When K₃Hg₄ (#71) is calculated with DFT (r2SCAN), the atomic volume is 37 Å3/atom. We ran DFT (r2SCAN) on CaLaN₄ (#5) and found that its bulk modulus B is 84 GPa. When Ti3O3N2 (Cmcm) is calculated with r2SCAN shifted to the HSE06 gap, the static index of refraction (electronic only) is 2.62, the electronic part of the relative permittivity (ε_el) is 6.87, the n(589 nm) is 2.81, the double refraction at long wavelengths is 0.291, the double refraction for 589 nm light is 0.409 and the Abbe no. is 10. We ran r2SCAN+rVV10 on PdO₂ (#64) and found that its calculated E_g (direct) is 1.61 eV.